## Y₁₂Ni₆Zn(211) surface in Im3̄
DFT (r2SCAN) results
surface energy σ: 1.2 J m⁻²

## Ni2In-type Co₂Ge
r2SCAN, for the best-conducting or the mean polarisation results
remark: above a zero of ε1 at 0.63 eV that is too damped to count
lowest plasmon energy ħω_p (highest-conductivity or averaged polarization): 21.63 eV

## Pm₂Au₅ in Ibam
DFT (r2SCAN) results
cell volume per atom: 22 Å^3/atom

## Ta₂Si in I4/mcm
anisotropic Eliashberg theory in r2SCAN results
anisotropic Eliashberg Tc (r2SCAN): 0.4 K

## ScHf₃N in Pmn2₁
r2SCAN, intrinsic part, bands filled at 300 K results
r2SCAN spin Hall conductivity with spin polarization parallel to the spin current: 120 ħ/e S/cm
σSH (r2SCAN): -9 ħ/e S/cm

## CaRuO₃(100) surface in Pnma
DFT (r2SCAN) results
surface energy σ: 1.4 J m⁻²

## HgCd₂Te₃ in Cmc2₁
r2SCAN+rVV10 results
lattice thermal conductivity along the most conductive direction at 300 K (BTE, r2SCAN): 0.98 W/m-K

## MnFe₂Ga₃ in Cmmm
DFT (r2SCAN) results
modulus of rigidity (G): 66 GPa
Young's modulus: 169 GPa

## chalcopyrite AgInSe₂
r2SCAN+rVV10 results
bulk modulus K: 54 GPa
lab value: bulk modulus 42 GPa (chalcopyrite)

## CdSnAsP in I2₁2₁2₁
harmonic phonons in HSE06 (as a correction to r2SCAN's) results
rms vibrational amplitude of tin along a single axis at 298 K with the HSE06 hybrid functional: 0.0979 angstrom
mean vibration frequency ⟨ω⟩ of tin atoms at the HSE06 level: 137 cm-1

## LaGa₂ in P6/mmm
DFT (r2SCAN) results
modulus of rigidity (G): 58 GPa
Young's modulus: 137 GPa

## HgCd2S3 in Cc
hybrid DFT (HSE06) results
calculated band gap: 1.5 eV